Crystal	Case	Method	Remark	Result
a-InGaZnO (In:Ga:Zn = 4:2:3)	O atom (bonded to 1 Ga and 2 Zn at 1.89 to 1.97 Å), defect-free, melt-quenched sample 3	r2SCAN meta-GGA	such values missed their lab check; a learned potential made the glass; the sign means little, as η is near 1	C_Q(¹⁷O) 3.19 MHz; asymmetry parameter η of the electric field gradient tensor 0.92
Ga-Zn-O in the amorphous phase (Ga:Zn at. ratio 1:5)	O atom (bonded to 4 Zn at 1.89 to 1.96 Å), defect-free, melt-quenched sample 1	HSE06 on r²SCAN geometries	such values missed their lab check; a learned potential made the glass	C_Q(¹⁷O) -1.27 MHz
amorphous InGaZnO4	O atom (bonded to 3 In and 1 Ga; to 2 In and 1 Ga without the defect; 3.44 Å from the defect) at interstitial H (charge -1; as a hydroxyl; nearest metals Zn at 2.4 Å, Zn at 2.6 Å, In at 2.8 Å, In at 2.8 Å and In at 2.9 Å)	LAK on r²SCAN geometries	such values missed their lab check; a learned potential made the glass; it may ionize in a larger cell; metals trap two of the electrons, and in HSE06 such forms are almost never as stable as charge +1	C_Q(¹⁷O) 2.21 MHz
amorphous In-Ga-Zn oxide (In:Ga:Zn = 3:1:2)	O atom (bonded to 2 In and 2 Zn; 3.37 Å from the defect) (the lower in coupling of 2 such) at an O vacancy holding one H (charge +1; as H on metal; the missing O was bonded to 3 In; nearest metals In at 2.1 Å, In at 2.2 Å, In at 2.6 Å, Zn at 3.3 Å and Zn at 3.5 Å)	HSE06 on r²SCAN geometries	such values missed their lab check; a learned potential made the glass	C_Q(¹⁷O) -1.90 MHz
a-InGaZnO (In:Ga:Zn = 5:1:3)	O atom (bonded to 3 In; 3.31 Å from the defect) at an O vacancy holding one H (charge +1; as H on metal; the missing O was bonded to 3 In and 1 Zn; nearest metals In at 2.0 Å, In at 2.4 Å, In at 2.5 Å, Zn at 2.9 Å and In at 3.4 Å)	r2SCAN meta-GGA	such values missed their lab check; a learned potential made the glass; the structure isn't a minimum in HSE06	C_Q(¹⁷O) 6.41 MHz; asymmetry parameter η of the electric field gradient tensor 0.59
In-Ga-O in the amorphous phase (In:Ga at. ratio 1:2)	O atom (bonded to 2 In and 2 Ga; 2.68 Å from the defect) at interstitial H (charge -1; as H on metal; nearest metals Ga at 1.8 Å, In at 1.9 Å, In at 2.7 Å, Ga at 2.9 Å and Ga at 3.4 Å)	LAK on r²SCAN geometries	such values missed their lab check; a learned potential made the glass; usually not the lowest form at this charge	C_Q(¹⁷O) -2.05 MHz
Ga-Zn-O in the amorphous phase (Ga:Zn at. ratio 2:1)	O atom (bonded to 2 Ga and 1 Zn at 1.82 to 1.96 Å), defect-free, melt-quenched sample 2	r²SCAN with semicore states	such values missed their lab check; a learned potential made the glass	C_Q(¹⁷O) 5.13 MHz
In-Zn-O in the amorphous phase (In:Zn at. ratio 1:2)	O atom (bonded to 2 In and 2 Zn; 2.49 Å from the defect) at an O vacancy holding two H (charge 0; as two H on metals; the missing O was bonded to 2 In and 2 Zn; nearest metals Zn at 1.9 Å, In at 2.1 Å, In at 2.2 Å, Zn at 3.0 Å and Zn at 3.3 Å)	LAK on r²SCAN geometries	such values missed their lab check; a learned potential made the glass	C_Q(¹⁷O) 1.88 MHz
a-InGaZnO (In:Ga:Zn = 2:2:1)	O atom (bonded to 2 In and 1 Ga; to 3 In and 1 Ga without the defect; 3.65 Å from the defect) at interstitial H (charge -1; as a hydroxyl; nearest metals Ga at 2.4 Å, In at 2.6 Å, In at 2.6 Å, In at 2.6 Å and In at 2.9 Å)	HSE06 on r²SCAN geometries	such values missed their lab check; a learned potential made the glass; it may ionize in a larger cell; metals trap two of the electrons, and in HSE06 such forms are almost never as stable as charge +1	C_Q(¹⁷O) 3.90 MHz
a-InGaZnO (In:Ga:Zn = 4:1:1)	O atom (bonded to 4 In; 3.92 Å from the defect) at an O vacancy holding one H (charge -1; as H on metal; the missing O was bonded to 4 In; nearest metals Ga at 1.7 Å, In at 1.7 Å, In at 1.8 Å, In at 3.2 Å and Zn at 3.6 Å)	LAK on r²SCAN geometries	such values missed their lab check; a learned potential made the glass; it may ionize in a larger cell; metals trap two of the electrons, and in HSE06 such forms are almost never as stable as charge +1	C_Q(¹⁷O) -2.34 MHz
a-InGaZnO (In:Ga:Zn = 1:4:1)	O atom (bonded to 1 In and 2 Ga at 1.82 to 2.08 Å), defect-free, melt-quenched sample 1	LAK on r²SCAN geometries	such values missed their lab check; a learned potential made the glass	C_Q(¹⁷O) 4.78 MHz
Ga2O3 (amorphous)	O atom (bonded to 3 Ga; 2.96 Å from the defect) (the higher in coupling of 2 such) at an O vacancy (charge 0; the missing O was bonded to 3 Ga; nearest metals Ga at 1.2 Å, Ga at 1.9 Å, Ga at 2.5 Å, Ga at 3.3 Å and Ga at 3.4 Å)	LAK on r²SCAN geometries	such values missed their lab check; a learned potential made the glass; includes a lasting rearrangement of the glass	C_Q(¹⁷O) 5.05 MHz